Simulation summary

We ran SG4 on a (101) slab of Y5Cu4Al (P4/mmm, tetragonal) (10.1 Å film) and found that its work function is 3.37 eV. When a (110) film of Pt4Pd5Zn4 (about 14 Å thick (on the ordered crystal's own axes), with Ir for the outermost Pt) is calculated with HISS, the density of states within about 0.2 eV of the Fermi level is 0.292 states/eV per atom, the spin polarisation near the Fermi level is -0.97 % and the largest spin moment on one atom is 1.539 μB. When a neutral P vacancy (site 3 of 5) in Ga6NP5 (P3m1) (48-atom cell) is calculated with PBEsol+D3(BJ) (remark: doubtful: the moment doesn't fit the electron count, so bands are partly filled on this k-mesh), the net spin moment of the cell is 0.778 μB and the largest spin moment on one atom is 0.076 μB. When a (010) slab of Mn2ZrWO8 (Cmmm, orthorhombic) (7.0 Å film) is calculated with HSE06 hybrid DFT (remark: not the ground state), the ionization potential is 7.92 eV. When antimony on the tellurium site (next to 3 Ba, 2 Ca and 1 Sr) in ordered Ba0.5Sr0.25Ca0.25Te (P2/m, monoclinic) (1 in 16) is calculated with r2SCAN meta-GGA, the net spin moment of the cell is 1 μB. We ran r2SCAN meta-GGA on Cd2HgS2Te (I-4m2) and found that its volume is 28.6 Å³/atom. When hafnium on the zirconium site in Zr2ZnN (R-3m, rhombohedral) (1 in 14) is calculated with rev-vdW-DF2 (remark: doubtful: it includes the strain energy of another functional's geometry), the substitution energy is -0.13 eV. When a (11-20) slab of IrPd5 (P-6m2, hexagonal) (5.5 Å film) is calculated with r2SCAN+SOC, the work function is 5.00 eV. We ran r2SCAN meta-GGA on Nb2Pt9Au (P4/mmm, tetragonal) and found that its density of states within about 0.4 eV of the Fermi level is 0.455 states/eV per atom. When Ta2Pt (I4/mcm, tetragonal) is calculated with mTASK, the density of states within about 0.2 eV of the Fermi level is 0.549 states/eV per atom. When silicon on the bismuth site in Ba2In2Bi2P (C2/m, monoclinic) (1 in 8) is calculated with BEEF-vdW (remark: doubtful: it includes the strain energy of another functional's geometry), the substitution energy is 1.09 eV. When HfIrRhSn (I-4m2, tetragonal) is calculated with HSE06 hybrid DFT (remark: doubtful), the density of states within about 0.4 eV of the Fermi level is 0.136 states/eV per atom. When a neutral barium vacancy defect (site 1 of 2) in Ba3FeSn2O9 (P-3m1, trigonal) (30-atom cell) is calculated with DFT (PBEsol), the density of states within about 0.4 eV of the Fermi level is 0.263 states/eV per atom, the spin polarisation near the Fermi level is -1.41 %, the net spin moment of the cell is 6.286 μB and the largest spin moment on one atom is 2.306 μB. When a (110) slab of GaTaO4 (I4_1md, tetragonal) (11.6 Å film) is calculated with HSE06 hybrid DFT, the electron affinity is 4.74 eV. When a (10-10) slab of C14 Laves phase BaMg2 (5.7 Å film) is calculated with r2SCAN meta-GGA, the surface energy is 0.47 J/m2. We ran r2SCAN meta-GGA on a neutral fluorine interstitial in cotunnite-type CaF2 (48-atom cell, Ca-rich) and found that its formation energy is 7.56 eV. When the (0001) surface of Fe3Pt (R-3m) (3.4 Å film) is calculated with HSE06 hybrid DFT, the density of states within about 0.2 eV of the Fermi level is 0.251 states/eV per atom, the spin polarisation near the Fermi level is -6.11 % and the largest spin moment on one atom is 3.337 μB. When a sheet of NiV2F12 (P-1) (1 layer) is calculated with rVV10, the ionization potential is 8.20 eV. We ran HISS on a (100) slab of SrSnS2 (P2_1/m, monoclinic) (8.4 Å film) and found that its computed band gap is 2.09 eV. We ran r2SCAN meta-GGA on the (100) surface of URu2Si2 (I4/mmm) (8.2 Å film) (remark: not the ground state; doubtful) and found that its work function is 4.27 eV. When ilmenite CdSnO3 (R-3, rhombohedral) is calculated with HSE06 hybrid DFT, the computed widest gap near the Fermi level is 2.793 eV and the computed gap between filled and empty levels is 2.793 eV. When it is measured, the band gap is 3.07 eV (ilmenite). We ran r2SCAN+SOC on a (11-20) slab of Mg3Au2Ag2 (R-3m, rhombohedral) (9.2 Å film) (remark: doubtful) and found that its density of states within about 0.2 eV of the Fermi level is 0.288 states/eV per atom. We ran HSE06 hybrid DFT on titanium on the scandium site in ScZr3Co8 (R3m, rhombohedral) (1 in 4) and found that its density of states within about 0.4 eV of the Fermi level is 0.780 states/eV per atom. When a (100) slab of KNa2VO4 (I-42m, tetragonal) (14.3 Å film) is calculated with r2SCAN meta-GGA, the ionization potential is 6.45 eV.